DFT results

We ran r²SCAN on ClCsF₄ (I4/mcm, #140) and found that its hole effective mass in the ab plane is 22 m₀ and its hole mass parallel to the c-axis is 8.0 m₀.

When ordered Hf₀.₅Ti₀.₅V₂ (F-43m, #216) is calculated with r²SCAN, the absorptive part of the interband relative permittivity at 0.5 eV is 91, the absorptive part of the interband relative permittivity at 0.75 eV is 48, the absorptive part of the interband relative permittivity at 1 eV is 39, the absorptive part of the interband relative permittivity at 1.25 eV is 35, the absorptive part of the interband relative permittivity at 1.5 eV is 32 and the absorptive part of the interband relative permittivity at 2 eV is 33.

When AgKO₈S₂ (P-1, #2) is calculated with r²SCAN, the electric field gradient Vzz at S is -3.95 ×10²¹ V/m², the η of the EFG at S is 0.80, the S quadrupolar coupling constant CQ (absolute value) is 6.63 MHz and the highest pure quadrupole resonance frequency of sulfur is 3.66 MHz.

We ran r²SCAN on Ga₃La₂NiPd₄ (P-4m2, #115) and found that its absorptive part of the interband relative permittivity at 0.5 eV is 87, its absorptive part of the interband relative permittivity at 0.75 eV is 43, its absorptive part of the interband relative permittivity at 1 eV is 30, its absorptive part of the interband relative permittivity at 1.25 eV is 26, its absorptive part of the interband relative permittivity at 1.5 eV is 23 and its absorptive part of the interband relative permittivity at 2 eV is 13.

We ran r²SCAN shifted to the HSE06 gap + SOC on B₄BaBi₂O₁₀ (P2₁/c, #14) and found that its direct optical absorption onset E_onset at 1 μm⁻¹ is 4.37 eV, its calculated energy difference ΔE (absorption onset minus band gap) is 0.08 eV, its direct optical absorption onset E_onset at 10 μm⁻¹ is 4.64 eV, its direct-transition absorption coefficient α(589 nm) is 0.00 per μm and its ideal PCE at 0.5 μm absorber thickness (direct transitions only) is 0.0 %.

We ran r²SCAN+rVV10 on C₈H₂₀I₄N₂Pb (P2₁/c, #14) and found that its electric field gradient Vzz at N is 1.10 ×10²¹ V/m², its η of the EFG at N is 0.47, its N quadrupolar coupling constant CQ (absolute value) is 0.543 MHz, its highest pure quadrupole resonance frequency of nitrogen is 0.471 MHz, its electric field gradient Vzz at Pb is -8.74 ×10²¹ V/m² and its η of the EFG at Pb is 0.58.

We ran r²SCAN on Cu₁₁Ga₉ (C2/m, #12) and found that its ⟨q_Bader⟩(Cu) is -0.19 e and its ⟨q_Bader⟩(Ga) is 0.23 e.

When LaNi4Sn (Cmmm) is calculated with r²SCAN, the volume is 15.8 Å^3/atom.

When AgPd (I4₁/amd, #141) is calculated with r²SCAN, the color coordinate L* is 81, the a* (CIELAB colour) is 0.00, the CIE 1976 b* coordinate is 6 and the colour coordinate C* (CIELAB) is 6.

When Mg₂N₄PSc (Pmn2₁, #31) is calculated with r²SCAN, the E(VB) − E(VB−1) is 0.00 eV.

When Cu₄MgPt (F-43m, #216) is calculated with r²SCAN, the bulk modulus B is 150 GPa.

We ran r²SCAN+U on CaCoO₆Te (C2, #5) and found that its formation energy is -1.71 eV/atom.

We ran r²SCAN+U on AtNiO₆Tl (P312, #149) and found that its n(At 6p) per atom summed over filled states is 1.6, its occupied At 6p band center relative to the Fermi level is -6.00 eV, its n(O 2p) per atom summed over filled states is 4.9 and its occupied O 2p band center relative to the Fermi level is -2.80 eV.

When Ge₄Ni₃RuY₂ (P-4m2, #115) is calculated with r²SCAN, the electric field gradient Vzz at Y is -1.16 ×10²¹ V/m², the η of the EFG at Y is 0.89, the electric field gradient Vzz at Ru is -2.06 ×10²¹ V/m², the η of the EFG at Ru is 0.00, the Ru quadrupolar coupling constant CQ (absolute value) is 22.9 MHz and the highest pure quadrupole resonance frequency of ruthenium is 6.88 MHz.

When Co₂Ge₃Y₃ (Cmcm, #63) is calculated with r²SCAN, the Co–Ge nearest-neighbor distance is 2.38 Å and the Y–Ge nearest-neighbor distance is 2.92 Å.

We ran r²SCAN on Sc6MnGa2 (P-62m) and found that its maximum ρλ over the transport axes is 95.6 ×10⁻¹⁶ Ω m² and its degree of transport spin polarisation is 6 %.